Computed values

Within one-shot HSE06 on r²SCAN+rVV10 orbitals and geometries, a freestanding Hf0.5Zr0.5O2 membrane with (001) faces and 6 cation layers, derived from the tetragonal P42/nmc polymorph (indexed on a 3.6 × 3.6 × 5.2 Å cell, Hf and Zr in alternate planes, with 1 × (O replaced by 2 Cl) on each face per 26 Å² cell) (remark: this method missed its lab check; it may have no barrier to the lower form; only metastable; the k-mesh can miss a band edge) is found to have an average bulk-referenced IP of the two surfaces of 9.99 eV.